{"formula": "TaCoO₄", "sg": "I4₁md", "xc": "r2SCAN+U", "magnetic moment [μB/atom]": 0.00}
{"formula": "Ag2SiF6", "sg": "P-3m1", "xc": "r²SCAN", "magnetic moment [μB/atom]": 0.00}
{"formula": "MgNaBO₃", "sg": "C2/m", "xc": "r²SCAN", "magnetic moment [μB/atom]": 0.00}
{"formula": "AlCuBa₂S₄", "sg": "I4̄", "xc": "HSE06", "magnetic moment [μB/atom]": 0.00}
{"formula": "barium sulfate", "sg": "I4/mmm", "xc": "HSE06", "magnetic moment [μB/atom]": 0.00}
{"formula": "δ-InNi", "xc": "r²SCAN", "magnetic moment [μB/atom]": 0.00}
{"formula": "Ra₃N₆C₂", "sg": "C2/m", "xc": "r²SCAN", "magnetic moment [μB/atom]": 0.00}
{"formula": "La₃B₂N₄", "sg": "Immm", "xc": "r²SCAN", "magnetic moment [μB/atom]": 0.00}
{"formula": "W₂Cs₃Cl₉", "sg": "R3m", "xc": "r2SCAN+U", "magnetic moment [μB/atom]": 0.00}
{"formula": "ZnLiNaS₂", "sg": "P3m1", "xc": "r2SCAN+rVV10", "magnetic moment [μB/atom]": 0.00}
{"formula": "FeZrSi", "sg": "Pnma", "xc": "PBE", "magnetic moment [μB/atom]": 0.00}
{"formula": "Sc3AlO6", "sg": "Cmc21", "xc": "PBE", "magnetic moment [μB/atom]": 0.00}
{"formula": "orthorhombic CoYbO₃", "xc": "r2SCAN+U", "remark": "the magnetic order is undecided", "magnetic moment [μB/atom]": 0.20}
{"formula": "Ru₂BaO₆", "sg": "Fm3̄m", "xc": "r²SCAN", "magnetic moment [μB/atom]": 0.00}
{"formula": "Ga₃Ir₂Mg₃", "sg": "P6̄m2", "xc": "PBE", "magnetic moment [μB/atom]": 0.00}
{"formula": "BiCa₂", "sg": "P6̄2m", "xc": "r2SCAN+rVV10", "magnetic moment [μB/atom]": 0.33}
{"formula": "Ga₄Mg", "sg": "Cmmm", "xc": "PBE", "magnetic moment [μB/atom]": 0.00}
{"formula": "MnFe3Co2", "sg": "P-3m1", "xc": "r²SCAN", "magnetic moment [μB/atom]": 2.48}
{"formula": "MnCoF₆", "sg": "P312", "xc": "r2SCAN+U", "magnetic moment [μB/atom]": 0.75}
{"formula": "CuLaSiH", "sg": "P4/nmm", "xc": "r²SCAN", "magnetic moment [μB/atom]": 0.00}
{"formula": "SnI2F2", "sg": "C2/m", "xc": "r2SCAN+rVV10", "magnetic moment [μB/atom]": 0.00}
{"formula": "IrGe₃P₃", "sg": "Cm", "xc": "r²SCAN", "magnetic moment [μB/atom]": 0.00}
{"formula": "SnRu₆GdB₂", "sg": "P4/mmm", "xc": "PBE", "magnetic moment [μB/atom]": 0.66}
{"formula": "erbium chloride", "sg": "C2/m", "xc": "r²SCAN", "remark": "4f moments left out", "magnetic moment [μB/atom]": 0.00}